DFT results

| Compound | Symmetry | Case | Method | Strain energy per atom [meV per atom] | avg. in-plane stress (+ = tension) [GPa] |
|---|---|---|---|---|---|
| beta-Ga2O3 | C2/m | +2% biaxial strain in the (001) plane, other dimensions held | GFN1-xTB (tight binding) | 7.781 | 5.317 |